Simulation summary

compound	space group	method	result
Mn₃V(PO₄)₄	Pm, monoclinic	r2SCAN+U	magnetic polarization J 0.25 T
SrAgSeF	P4/nmm, tetragonal	r²SCAN	ratio of bulk modulus to shear modulus 2.06; longitudinal acoustic velocity 4.02 km/s; transverse sound velocity 2.18 km/s; average elastic wave velocity v_m 2.43 km/s; T_Debye 266 K; lower limit of lattice thermal conductivity 0.63 W/mK
RbMgGaF6	Imma	r²SCAN	b-axis electron effective mass 0.54 m_e; electron effective mass m_e* along the c direction 0.57 m_e; conduction-band effective mass along a 0.57 m_e
Sc₃Hf₄ZrN₈	R3̄m, rhombohedral	r²SCAN	atomic volume 11.6 Å³/atom